DFT results

Calculations on a (001) slab of rutile tin dioxide [P4₂/mnm] (9.7 Å thick layer) with HSE06@PBE yield an electron affinity of 5.86 eV. Experimentally, SnO2 (P42/mnm) has an electron affinity of 4.8 eV.